Simulation summary

## CS2 (P63/mmc), at 1.5 GPa
RPA@r2SCAN results
enthalpy relative to the P42/mnm phase: 1450 meV per atom

## CSe<sub>2</sub> (#64), at 3 GPa
r2SCAN+D3(BJ) results
enthalpy relative to the P42/mnm phase: -38.57 meV per atom